Computed values

Compound & Symmetry & Theory & Remark & Formation energy [eV per atom] \\
\hline
MgTaIr2 & Fm-3m & hybrid DFT (HSE06) & doubtful: it includes the strain energy of another functional's geometry & -0.69 \\
InGaB2As4 & P1 & DFT (PBEsol) & - & 0.12 \\